compound; system; method; remark; result
Si₀.₅Ge₀.₅(001) channel strained to Si with HfO₂/SiO₂ as gate dielectric; "Si atom (bonded to 1 F at 1.60 Å, 1 O at 1.62 Å, 1 Si at 2.32 Å and 1 Ge at 2.37 Å; bonded to the added F; 0.5 Å into the Si0.5Ge0.5 from the Si0.5Ge0.5/SiO2 interface at the channel's lower face) at a Si dangling bond (backed by one Ge, one O and one Si) with added F (charge 0; 0.2 Å into the amorphous SiO2 from the Si0.5Ge0.5/SiO2 interface at the channel's lower face) in a stack"; r2SCAN ΔSCF on HSE06 geometries; "atoms' shifts narrowly missed their lab check; one small model of the interface; the alloy is an ordered stand-in; the frozen core made Si's shifts 12% too large in test molecules"; core-level Si 2p binding-energy shift (relative to the same atom without the defect) 0.83 eV
SiO₂/Si(001) stack; "Si atom (bonded to 3 O at 1.60 to 1.62 Å and 1 Sb at 2.63 Å; bonded to the added Sb; 0.1 Å into the Si from the interface) at a Si dangling bond (backed by three Si, a model of the Pb1 centre) with Sb in place of the Si (charge 0; 0.3 Å into the Si from the interface) in a stack"; PBEsol ΔSCF on HSE06 geometries; "atoms' shifts narrowly missed their lab check; one small model of the interface; the frozen core made Si's shifts 12% too large in test molecules"; "core-level Si 2p binding-energy shift (relative to the same atom without the defect) 0.00 eV; initial-state part of the Si 2p shift (relative to the same atom without the defect) 0.16 eV; final-state (screening) part of the Si 2p shift (relative to the same atom without the defect) -0.16 eV"
amorphous ZrO2 on amorphous SiO2; "Si atom (bonded to 3 O at 1.63 to 1.68 Å and 1 Si at 2.58 Å; 1.4 Å from the defect's centre; 2.0 Å into the amorphous SiO2 from the interface) at an O vacancy (charge 0; 3.1 Å into the amorphous SiO2 from the interface) in a stack"; r2SCAN ΔSCF on HSE06 geometries; "atoms' shifts narrowly missed their lab check; one small model of the interface; the frozen core made Si's shifts 12% too large in test molecules"; core-level Si 2p binding-energy shift (relative to the mean line inside the amorphous SiO2 without the defect) -0.50 eV
SiO2 on Si3N4; "Si atom (bonded to 1 O at 1.65 Å, 2 N at 1.72 to 1.73 Å and 1 Si at 2.30 Å; 1.4 Å from the defect's centre; 1.2 Å into the amorphous Si3N4 from the interface) at an O vacancy (charge 0; 0.2 Å into the amorphous SiO2 from the interface) in a stack"; PBEsol ΔSCF on HSE06 geometries; "atoms' shifts narrowly missed their lab check; one small model of the interface; the frozen core made Si's shifts 12% too large in test molecules"; "core-level Si 2p binding-energy shift (relative to the mean line inside the amorphous Si3N4 without the defect) -0.32 eV; initial-state part of the Si 2p shift (relative to the mean line inside the amorphous Si3N4 without the defect) -0.39 eV; final-state (screening) part of the Si 2p shift (relative to the mean line inside the amorphous Si3N4 without the defect) 0.07 eV"